gaseous GaI3, name: gallium triiodide by G0W0@ωB97X-D3(BJ)//ωB97X-D3(BJ) (remark: not checked against measurements) → IE of occupied level 2, numbered from the top with degenerate levels merged 10.2 eV, IE of occupied level 3, numbered from the top with degenerate levels merged 10.9 eV, IE of occupied level 4, numbered from the top with degenerate levels merged 11.8 eV, IE of occupied level 5, numbered from the top with degenerate levels merged 14.7 eV, IE of occupied level 6, numbered from the top with degenerate levels merged 21.2 eV, IE of occupied level 7, numbered from the top with degenerate levels merged 21.9 eV
gaseous Al(iPr)Cl2, name: dichloro(isopropyl)aluminium by G0W0@ωB97X-D3(BJ)//ωB97X-D3(BJ) (remark: not checked against measurements) → IE of occupied level 2, numbered from the top with degenerate levels merged 11.8 eV, IE of occupied level 3, numbered from the top with degenerate levels merged 12.1 eV, IE of occupied level 4, numbered from the top with degenerate levels merged 12.5 eV, IE of occupied level 5, numbered from the top with degenerate levels merged 12.5 eV, IE of occupied level 6, numbered from the top with degenerate levels merged 12.5 eV, IE of occupied level 7, numbered from the top with degenerate levels merged 13.3 eV
gaseous SbH2(SMe), name: dihydrido(methanethiolato)antimony by G0W0@ωB97X-D3(BJ)//ωB97X-D3(BJ) (remark: not checked against measurements) → IE of occupied level 2, numbered from the top with degenerate levels merged 9.7 eV, IE of occupied level 3, numbered from the top with degenerate levels merged 10.8 eV, IE of occupied level 4, numbered from the top with degenerate levels merged 12.3 eV, IE of occupied level 5, numbered from the top with degenerate levels merged 13.1 eV, IE of occupied level 6, numbered from the top with degenerate levels merged 15.0 eV, IE of occupied level 7, numbered from the top with degenerate levels merged 17.9 eV
gaseous ZnMe(NMe2), name: (dimethylamido)(methyl)zinc by G0W0@ωB97X-D3(BJ)//ωB97X-D3(BJ) (remark: not checked against measurements) → IE of occupied level 2, numbered from the top with degenerate levels merged 10.3 eV, IE of occupied level 3, numbered from the top with degenerate levels merged 11.6 eV, IE of occupied level 4, numbered from the top with degenerate levels merged 12.8 eV, IE of occupied level 5, numbered from the top with degenerate levels merged 13.5 eV, IE of occupied level 6, numbered from the top with degenerate levels merged 13.6 eV, IE of occupied level 7, numbered from the top with degenerate levels merged 14.6 eV